DFT results

Formula & Case & Theory & Remark & Result \\
\hline
a regular Si-Si bond near the interface of SiO2 on Si0.5Ge0.5(001) strained to Si & 1.6 Å into the Si0.5Ge0.5 from interface 1, total charge 0, reaction: Si-Si + NH3 → Si-NH2 + H-Si & HSE06 hybrid DFT & one path at one site in one model; the bonds that change differ from those named; an end point may not be fully relaxed; the start differs between HSE06 and r2SCAN; not checked against measurements & E_IS relative to neutral site + NH3(g) 0.38 eV \\
ordinary near-interface As–As bond in Al2O3/GaAs(001) (As-terminated substrate) & 1.0 Å into the GaAs from interface 1, the upper As-terminated (001) face of GaAs against Al2O3, total charge 0, reaction: As-As + NH3 → As-NH2 + H-As & HSE06 hybrid DFT & one path at one site in one model; not checked against measurements & E_IS relative to neutral site + NH3(g) -0.55 eV; relative energy of the transition state (zero: separated neutral site and NH3 gas molecule) 1.60 eV \\